{"compound": "bare (111)-oriented Cu2O surface", "system": "ordered monolayer of the sulfonic acid C4H10O3S (R-SO3H → RSO3* + H*, R = butyl, H* on a surface anion), 3.23 molecules per nm², 1 per cell", "method": "r²SCAN+rVV10 on rev-vdW-DF2 geometries", "remark": "this kind of calculation missed its lab check; such changes were mostly too negative; a non-stoichiometric surface may be more stable; includes a rearrangement of the surface", "work function shift ΔΦ on coating (vacuum-level step, excluding band bending) [eV]": -0.85}
{"compound": "bare Mo(110) surface", "system": "ordered monolayer of the amine C18H39N (R-NH2 → RNH2*, R = octadecyl), 3.58 molecules per nm², 1 per cell", "method": "BEEF-vdW on rev-vdW-DF2 geometries", "remark": "this kind of calculation missed its lab check; such changes were mostly too negative", "change in work function after coating (Δφ) [eV]": -2.19}
{"compound": "bare (100)-oriented TiN surface", "system": "ordered monolayer of the thiol C10H5F17S (R-SH → RS* + ½ H2, R = 1H,1H,2H,2H-perfluorodecyl), 2.8 molecules per nm², 1 per cell", "method": "optB88-vdW on rev-vdW-DF2 geometries", "remark": "this kind of calculation missed its lab check; such changes were mostly too negative; noisy by about 0.05 eV", "change in work function after coating (Δφ) [eV]": 1.54}
{"compound": "adsorbate-free monoclinic HfO2(001) surface", "system": "ordered monolayer of the sulfonic acid C12H26O3S (R-SO3H → RSO3* + H*, R = dodecyl, H* on a surface anion), 3.79 molecules per nm², 1 per cell", "method": "BEEF-vdW on rev-vdW-DF2 geometries", "remark": "this kind of calculation missed its lab check; such changes were mostly too negative", "work function shift ΔΦ on coating (vacuum-level step, excluding band bending) [eV]": -1.21}